DFT results

Within r2SCAN on HSE06 geometries, a lithium substitutional in diamond (carbon) (charge +1, spin 1, about C3v symmetry, nucleus: C with 4 C at 1.47 to 1.55 Å, 1.47 Å from the atom with the most spin, mean of 6 alike) (remark: may be spin-contaminated; in a test radical the isotropic part was over 25% off the all-electron value) is found to have an isotropic ¹³C hyperfine coupling constant of -8.00 MHz and a ¹³C anisotropic hyperfine parameter b (A∥ = a + 2b) of 1.32 MHz.

Al on Si's site next to B on C's site in 3C-SiC (F-43m) (3C polytype, charge -1, spin 1/2, about C3v symmetry, nucleus: C with 3 Si at 1.85 to 1.86 Å and 1 Al at 1.96 Å, 3.29 Å from the atom with the most spin, mean of 3 alike) was studied in r2SCAN on HSE06 geometries (remark: in a test radical the isotropic part was over 25% off the all-electron value), where its isotropic ¹³C hyperfine coupling constant equals 14.7 MHz and its ¹³C anisotropic hyperfine parameter b (A∥ = a + 2b) equals 4.21 MHz.